Calculated properties

With LDA, we obtain for TiSn₃O₈ in Pmmm (keeping the HfSn₃O₈ lattice) a computed minimum direct band gap of 0.743 eV.

With rev-vdW-DF2, we obtain for NaLaZr₂O₆ in I4̄2m a computed minimum direct band gap of 3.739 eV.

With PBE, we obtain for Sr₇CaTi₈O₂₄ in Pm3̄m (-1% (111) biaxial strain) a computed minimum direct band gap of 1.807 eV.

With HSE06@PBE, we obtain for Al₂SeS in Pmn2₁ (+1% strain applied along the [001] axis) a computed minimum direct band gap of 2.474 eV.